First-principles data

| Formula | Symmetry | System | Theory | Remark | Result |
|---|---|---|---|---|---|
| CdS | F-43m, no. 216 | cleavage along the (111) plane, split across an interplanar gap of 2.54 Å, exposing cadmium on one face and sulfur on the opposite face | r2SCAN | not checked against measurements; may depend on the slab's thickness | Griffith work of fracture after relaxation in a 1×1 in-plane cell (both fracture surfaces together) 2.31 J/m2; sum of the unrelaxed surface energies of the two cleavage faces (γ_1 + γ_2) 2.42 J/m2; unrelaxed cleavage energy per broken bond 2.26 eV |
| IrAl3 | P63/mmc | cleavage on the (10-10) plane, Na3As-type structure, a cut that shares one atomic plane's atoms between the two sides, with Al outermost on both sides | RPBE on rescaled r2SCAN geometries | not checked against measurements | Griffith work of fracture after relaxation in a 1×1 in-plane cell (both fracture surfaces together) 2.13 J/m2 |
| AlN | P6_3mc, no. 186 | cleavage along the (0001) plane, wurtzite, stepped cut, in-plane cell a = 6.21 Å, b = 6.21 Å, γ = 60° | PBEsol on rescaled r2SCAN geometries | not checked against measurements; may depend on the slab's thickness | relaxed cleavage energy (sum over both faces, most stable structure found in r2SCAN) 5.73 J/m2 |
| NbAs | I41md | cleavage on the (001) plane, NbAs-type structure, cut between atomic planes 1.97 Å apart, with Nb outermost on one side and As on the other | r2SCAN+rVV10 on r2SCAN geometries | not checked against measurements; r2SCAN probably overstates the clean faces' magnetism; the clean faces are a reconstruction, which may need heat to form | Griffith work of fracture after relaxation in a 1×1 in-plane cell (both fracture surfaces together) 2.83 J/m2 |
| Ti2AlC | P6_3/mmc, no. 194 | cleavage along the (10-10) plane, MAX-phase structure, a corrugated cut whose sides interlock by 0.88 Å, with Al outermost on both sides | PBEsol on rescaled r2SCAN geometries | not checked against measurements; may be of another magnetic state | Griffith work of fracture after relaxation in a 1×1 in-plane cell (both fracture surfaces together) 4.42 J/m2 |
| Co | P6_3/mmc, no. 194 | cleavage along the (01-12) plane, bulk interplanar distance at the cut d = 0.97 Å | r2SCAN on rescaled PBEsol geometries | not checked against measurements | Griffith work of fracture after relaxation in a 1×1 in-plane cell (both fracture surfaces together) 5.26 J/m2; sum of the unrelaxed surface energies of the two cleavage faces (γ_1 + γ_2) 5.37 J/m2; rigid-block cohesive strength estimated at the separation of maximum traction in PBEsol 31.7 GPa |
| TaN | P-62m | cleavage on the (10-10) plane, ε-phase structure, cut between atomic planes 1.50 Å apart, with Ta and N outermost on one side and Ta on the other | r2SCAN | not checked against measurements; r2SCAN probably overstates the clean faces' magnetism; may depend on the slab's thickness | Griffith work of fracture after relaxation in a 1×1 in-plane cell (both fracture surfaces together) 6.52 J/m2 |
| Fe | Im-3m, no. 229 | (100) cleavage through a layer of substitutional As on Fe sites, 1 As per 4 primitive in-plane unit cells (planar density 3.22 × 10¹⁴ cm⁻²), electrically neutral cell, fracture plane between layers initially 1.39 Å apart | PBEsol | not checked against measurements | ideal work of separation to form two relaxed surfaces 5.28 J/m2 |
| NiSi | Pnma | cleavage on the (100) plane, MnP-type structure, axes b < a < c, with a stepped cut in a cell of 6.49 × 6.49 Å at 118° | r2SCAN | not checked against measurements; may depend on the slab's thickness | relaxed cleavage energy (sum over both faces, most stable structure found in r2SCAN) 4.28 J/m2 |
| Ti2N | P4_2/mnm, no. 136 | cleavage along the (100) plane, anti-rutile-type structure, with a stepped cut in a cell of 3.02 × 9.87 Å | r2SCAN+rVV10 on r2SCAN geometries | not checked against measurements; r2SCAN probably overstates the clean faces' magnetism | relaxed cleavage energy (sum over both faces, most stable structure found in r2SCAN) 6.08 J/m2 |
| PdSi | Pnma | cleavage on the (001) plane, MnP-type structure, axes b < a < c, with a stepped cut in a cell of 6.56 × 6.56 Å at 116° | RPBE on rescaled r2SCAN geometries | not checked against measurements | relaxed cleavage energy (sum over both faces, most stable structure found in r2SCAN) 1.98 J/m2 |
| Mo | Im-3m, no. 229 | (100) cleavage through a layer of substitutional Sc on Mo sites, 1 Sc per 4 primitive in-plane unit cells (planar density 2.52 × 10¹⁴ cm⁻²), electrically neutral cell, fracture plane between layers initially 1.58 Å apart | r2SCAN+rVV10 on r2SCAN geometries | not checked against measurements; r2SCAN probably overstates the clean faces' magnetism | ideal work of separation to form two relaxed surfaces 6.81 J/m2 |
| BeTe | F-43m | cleavage on the (100) plane, with a stepped cut in a cell of 5.66 × 5.66 Å | r2SCAN+rVV10 on r2SCAN geometries | not checked against measurements; the clean faces are a reconstruction, which may need heat to form; may depend on the slab's thickness | relaxed cleavage energy (sum over both faces, most stable structure found in r2SCAN) 1.763 J/m2 |
| InAs | F-43m, no. 216 | cleavage along the (100) plane, split across an interplanar gap of 1.53 Å, exposing indium on one face and arsenic on the opposite face | HSE06 on r2SCAN geometries | not checked against measurements; the clean faces are a reconstruction, which may need heat to form; may depend on the slab's thickness | Griffith work of fracture after relaxation in a 1×1 in-plane cell (both fracture surfaces together) 2.65 J/m2 |
| AuSn | P6_3/mmc, no. 194 | cleavage along the (10-10) plane, NiAs-type structure, cut between atomic planes 1.26 Å apart, with Sn outermost on both sides, reconstructed in a cell of 4.36 × 11.21 Å | r2SCAN+rVV10 on r2SCAN geometries | not checked against measurements | relaxed cleavage energy (sum over both faces, most stable structure found in r2SCAN) 1.623 J/m2 |
| SiC | F-43m, no. 216 | cleavage along the (100) plane, d = 1.09 Å between the separated layers, Si outer layer on one surface and C on the opposite one, reconstructed over a 4.35 × 4.35 Å lateral cell | r2SCAN | not checked against measurements; may depend on the slab's thickness | relaxed cleavage energy (sum over both faces, most stable structure found in r2SCAN) 6.98 J/m2 |